| compound | symmetry | theory | remark | ΔE$_{mix}$ vs. I4/mmm Sn$_2$CdS$_3$ and I4/mmm Sn$_2$CdTe$_3$ [meV atom⁻¹] |
|---|---|---|---|---|
| Sn$_2$CdTeS$_2$ | Cmcm | OFR2 | doubtful: it includes the strain energy of another functional's geometry | 60.04 |